Simulation summary

HSE06 hybrid DFT predicts that the Zn-Y pair (Zn_Al–Y_Al) in AlN (charge 0, spin 1/2, about Cs symmetry, nucleus: Al with 4 N at 1.85 to 1.91 Å, 3.38 Å from the atom with the most spin, mean of 2 alike) (remark: the isotropic part lacks core polarization) has a ²⁷Al isotropic hyperfine coupling constant of -3.07 MHz and a b(²⁷Al) = (A_∥ − A_iso)/2 of 0.38 MHz.